Simulation summary

Formula, Space group, System, Theory, Result
ZrVN2, "P4/mmm, no. 123", -, MACE-MPA-0 (machine-learned potential), shear modulus (Hill average) 100.7 GPa; Young's modulus (Hill average) 263.7 GPa; elastic constant C11 364.9 GPa; elastic constant C12 171.3 GPa; elastic constant C13 144.4 GPa; elastic constant C33 421.3 GPa
MgZn2O3, "Cm, no. 8", -0.75% biaxial strain in the (001) plane, PET-OMAD-S (machine-learned potential), volume 11.8 Å³ per atom
Al3PAs2, Cmc21, -, RPBE+D3(BJ), hole mass (harmonic mean over directions) 0.349 m_e
GeBi2SeTe3, "R3m, no. 160", -, rev-vdW-DF2, volume 31.2 Å³ per atom